Relaxed structures from a DFT study of the reaction H2* + Cl* → HCl* + H* on Si-terminated NiSi2(111) precovered with 9.5 Cl per nm²

They can include metastable forms and reference structures, such as a clean host or a free molecule. Learned potentials proposed many of the starting structures, and made any amorphous part.

A slab (Cl11Ni36Si72), relaxed in rev-vdW-DF2 with the first 54 atoms held:
119
Lattice="11.5344 0 0 -5.7672 9.9891 0 0 0 30" pbc="T T F"
Si 0 2.22 6
Si 3.845 2.22 6
Si 7.69 2.22 6
Si -1.922 5.55 6
Si 1.922 5.55 6
Si 5.767 5.55 6
Si -3.845 8.879 6
Si 0 8.879 6
Si 3.845 8.879 6
Ni 1.922 1.11 6.785
Ni 5.767 1.11 6.785
Ni 9.612 1.11 6.785
Ni 0 4.44 6.785
Ni 3.845 4.44 6.785
Ni 7.69 4.44 6.785
Ni -1.922 7.769 6.785
Ni 1.922 7.769 6.785
Ni 5.767 7.769 6.785
Si 0 0 7.57
Si 3.845 0 7.57
Si 7.69 0 7.57
Si -1.922 3.33 7.57
Si 1.922 3.33 7.57
Si 5.767 3.33 7.57
Si -3.845 6.659 7.57
Si 0 6.659 7.57
Si 3.845 6.659 7.57
Si 1.922 1.11 9.139
Si 5.767 1.11 9.139
Si 9.612 1.11 9.139
Si 0 4.44 9.139
Si 3.845 4.44 9.139
Si 7.69 4.44 9.139
Si -1.922 7.769 9.139
Si 1.922 7.769 9.139
Si 5.767 7.769 9.139
Ni 0 0 9.924
Ni 3.845 0 9.924
Ni 7.69 0 9.924
Ni -1.922 3.33 9.924
Ni 1.922 3.33 9.924
Ni 5.767 3.33 9.924
Ni -3.845 6.659 9.924
Ni 0 6.659 9.924
Ni 3.845 6.659 9.924
Si 0 2.22 10.709
Si 3.845 2.22 10.709
Si 7.69 2.22 10.709
Si -1.922 5.55 10.709
Si 1.922 5.55 10.709
Si 5.767 5.55 10.709
Si -3.845 8.879 10.709
Si 0 8.879 10.709
Si 3.845 8.879 10.709
Si 3.869 0.001 12.277
Si -1.896 3.323 12.272
Si 1.935 3.324 12.276
Si 5.79 3.331 12.279
Si -0.001 6.625 12.28
Si 3.856 6.621 12.306
Si -3.821 6.656 12.294
Si -5.738 9.987 12.28
Si 1.948 9.976 12.296
Ni 3.855 2.225 13.05
Ni 7.709 2.231 13.032
Ni -3.809 8.911 13.029
Ni 0.01 8.852 13.036
Ni 3.885 8.85 13.031
Ni 0.03 2.227 13.055
Ni -1.918 5.517 13.065
Ni 1.899 5.521 13.065
Ni 5.805 5.533 13.054
Si 5.765 1.1 13.798
Si 9.662 1.1 13.818
Si 1.949 7.755 13.842
Si 3.876 4.441 13.882
Si -1.901 7.721 13.881
Si 5.815 7.746 13.866
Si 1.931 1.13 13.951
Si -0.017 4.413 14.025
Si 7.721 4.423 13.999
Si 7.721 2.094 15.363
Si 1.96 5.545 15.444
Si -3.764 8.831 15.376
Si 0.039 8.796 15.427
Si 3.937 8.779 15.442
Si 0.073 2.2 15.499
Si 3.852 2.19 15.468
Si -1.898 5.423 15.525
Si 5.88 5.477 15.515
Ni 5.813 1.039 16.036
Ni 9.664 1.004 16.056
Ni 3.879 4.452 16.146
Ni -1.908 7.673 16.148
Ni 1.999 7.73 16.119
Ni 5.919 7.696 16.137
Ni 1.998 0.936 16.252
Ni 7.732 4.154 16.344
Ni 0.187 4.451 16.375
Si 1.951 9.92 16.869
Si 5.668 3.188 16.987
Si 0.062 6.741 17.034
Si 3.966 6.668 17.019
Si -1.748 9.842 16.962
Si 5.727 9.864 16.962
Si 9.104 2.611 17.525
Si -3.767 7.296 17.549
Si 2.191 3.988 17.584
Cl 2.044 1.948 18.277
Cl 7.729 5.282 18.349
Cl -0.847 3.787 18.377
Cl 4.534 0.039 18.971
Cl 11.085 0.115 18.995
Cl 5.298 3.265 19.037
Cl 4.257 6.925 19.062
Cl -0.074 6.964 19.095
Cl 8.265 2.013 19.349
Cl 2.11 4.683 19.541
Cl -3.756 8.131 19.458
